Formula; Case; Functional; Remark; Result
a shorted capacitor of wurtzite AlN (0001) between Ru(0001) electrodes; 8 cation planes thick, hcp Ru strained to fit the film, abrupt single-domain model, at the interface that the polarization points toward; r²SCAN+rVV10; not checked against measurements; "out-of-plane separation Δz between the film's outermost cations and the electrode's terminating plane 2.49 Å; electrode rumpling (first atomic layer) 0.04 Å; Bader charge per unit area of the electrode half nearer the interface -5.53 e/nm²; Bader atomic charge averaged over the film's outermost N atoms -2.38 e; maximum N–cation rumpling at the film's termination (positive for N outward) -0.63 Å"
short-circuited Mo(110)/Hf₀.₅Zr₀.₅O₂(001)/Mo(110) capacitor with a polar Pca2_1 film; 8 cation planes thick, ordered alloy, bcc Mo strained to fit the film, abrupt single-domain model, polarization counted from cubic fluorite, with Ti in place of all the outermost cations at its top interface, polarized toward the top interface, at the interface that the polarization points toward; r²SCAN+rVV10; "not checked against measurements; the film reconstructed here"; "out-of-plane separation Δz between the film's outermost cations and the electrode's terminating plane 2.42 Å; electrode rumpling (first atomic layer) 0.36 Å; Bader charge per unit area of the electrode half nearer the interface 1.25 e/nm²; Bader atomic charge averaged over the film's outermost O atoms -1.19 e; maximum O–cation rumpling at the film's termination (positive for O outward) 1.18 Å"